| compound | case | functional | remark | result |
|---|---|---|---|---|
| F substituting for N at the 180° domain wall on (213̄0) in wurtzite GaN | stepped IDB* (a kink each 2½ cells), propagating through movement of those kinks, net defect charge +2, one defect in each 87 Å² of wall | r2SCAN on r2SCAN+rVV10 geometries | not checked against measurements; uncorrected for its images' field, which can attract the wall | barrier for the wall to step through the defect (easier direction) 0.717 eV; barrier for the wall to step through the defect (harder direction) 0.724 eV; highest overall climb for the wall to pass the defect (easier direction) 1.482 eV; highest overall climb for the wall to pass the defect (harder direction) 1.576 eV |
| Lu-doped 180° (010) domain wall (Lu on the Hf site) in the polar orthorhombic Pca2_1 phase of Hf₀.₅Zr₀.₅O₂ | Pbca-like wall with tetragonal mode reversed and polar layers in registry, layered cation order along c, q = -1, defect at (0, 0, 0) in the nonpolar parent cell, one defect per 53 Å² of wall, wall motion with O passing through the cation plane | PBEsol on r2SCAN+rVV10 geometries | not checked against measurements; uncorrected for its images' field, which can attract the wall | barrier for the wall to step through the defect (easier direction) 0.817 eV; barrier for the wall to step through the defect (harder direction) 0.844 eV; highest overall climb for the wall to pass the defect (easier direction) 0.817 eV; highest overall climb for the wall to pass the defect (harder direction) 0.844 eV |
| Gd-doped 180° (010) domain wall (Gd on the Zr site) in the polar orthorhombic Pca2_1 phase of ZrO₂ | tetragonal mode preserved across the wall, polar layers in registry, charge state -1, defect at (0, 0, 0) in the nonpolar parent cell, one defect per 54 Å² of wall, wall motion with O remaining inside its cation tetrahedron | LDA on r2SCAN+rVV10 geometries | not checked against measurements; the wall slides freely from some places; uncorrected for its images' field, which can attract the wall; may be far too low, as this method favours a form midway through the step | barrier for the wall to step through the defect (easier direction) 0.028 eV; barrier for the wall to step through the defect (harder direction) 0.193 eV |
| Pb in place of Ba at the 180° domain wall on (100) in tetragonal BaTiO3 | with a and b clamped to SrTiO3, charge 0, defect at (0, 0, 0) of the non-polar parent's cell, one defect per 65 Å² of wall, wall moving held flat | HSE06 on r2SCAN+rVV10 geometries | not checked against measurements; the defect partly reverses its neighbours; may not be converged with the cell's length | barrier for the wall to step through the defect (easier direction) 0.366 eV; barrier for the wall to step through the defect (harder direction) 0.514 eV; highest overall climb for the wall to pass the defect (easier direction) 0.515 eV; highest overall climb for the wall to pass the defect (harder direction) 0.515 eV |